DFT results

## gallium phosphide (GaP), defect pair of Te substituting for P and Te substituting for P
HSE06 results
remark: shallow levels aren't counted
highest stable charge: 2 e

## 4H-silicon carbide, defect pair of a C monovacancy and Ti substituting for Si
HSE06 results
remark: shallow levels aren't counted
highest stable charge: 2 e
lowest stable charge: -2 e

## Na3SbO4 in P2/c, (011) surface, ending in O over 2 Na, from the bulk band edges
HSE06 results
ionization potential: 6.02 eV

## Na₄UO₅ in I4/m, no. 87, (0 0 1) facet, outermost layer Na₄UO₅, subsurface Na₄UO₅, from the bulk band edges
r2SCAN results
ionization potential: 4.29 eV

## MgTiN₂ in R3̄m, no. 166, N monovacancy, in the growth environment that most promotes this defect
r2SCAN with HSE06 band edges results
remark: further charges may be stable; By its imaginary polar vibration the perfect crystal would distort at 0 K, and these numbers are for the undistorted form
formation energy with Fermi level at valence band top (charge +3): -2.62 eV
formation energy with Fermi level at valence band top (charge +2): -1.82 eV

## bismuth indate (BiInO₃) in Pnma, no. 62, (1 0 0) facet, outermost layer 2 O, subsurface BiO, from the bulk band edges
HSE06 results
ionization potential: 6.56 eV

## YPdAl in Pnma, no. 62, (0 0 1) facet, outermost layer Y, subsurface Pd
r2SCAN results
outer atoms move out from slab middle (Y): -0.07 Å

## CdSiAsP in I2₁2₁2₁, no. 24, As on the Si site, in the growth environment that most promotes this defect
r2SCAN with HSE06 band edges results
formation energy with Fermi level at valence band top (charge +1): 0.22 eV
formation energy with Fermi level at valence band top (charge 0): 1.45 eV
formation energy with Fermi level at valence band top (charge -1): 2.99 eV

## SrPtSi in P2₁3, no. 198, (1 1 0) facet, outermost layer Sr, subsurface SrPtSi
r2SCAN results
outer atoms move out from slab middle (Sr): -0.28 Å

## alpha-quartz germanium dioxide, Mg substituting for Ge
r2SCAN results
remark: the host may rearrange around Mg_Ge(0)
transition level above valence band (0/-1): 1.19 eV

## antiperovskite K₃OI, I self-interstitial
r2SCAN+rVV10 with HSE06 band edges results
emission width at 300 K (electron capture at charge 0): 0.41 eV

## Sc₂WO₆ in P4₂/mnm, no. 136, F substituting for O, 4f site at (0.29, 0.29, 0), at the chemical potential limit giving the lowest defect formation energy
r2SCAN with HSE06 band edges results
remark: further charges may be stable
formation energy with Fermi level at valence band top (charge +1): -2.63 eV
formation energy with Fermi level at valence band top (charge 0): 0.56 eV

## LaNi₄Sn in Cmmm, no. 65, (0 1 0) facet, outermost layer Ni, subsurface 2 Ni and, on the other side, outermost layer LaSn, subsurface Ni
r2SCAN results
mean surface energy: 1.34 J/m²
mean tensile surface stress averaged over directions: 1.5 N/m

## scheelite SrWO4 in I41/a, Cl on O's site
r2SCAN with HSE06 band edges results
transition level above valence band (+1/0): 3.97 eV
transition level below conduction band (+1/0): 2.07 eV

## Ba₃As₂P₄O₁₆ in C2/c, no. 15, Tm substituting for Ba, Wyckoff position 4e at (0, 0.03, 0.25)
HSE06 results
remark: 4f levels left out
transition level above valence band (-2/-3): 4.17 eV
transition level below conduction band (-2/-3): 1.99 eV

## Zr6O2N in Pnnm, (001) surface, ending in Zr2O over Zr2N
r2SCAN results
surface energy: 1.82 J/m²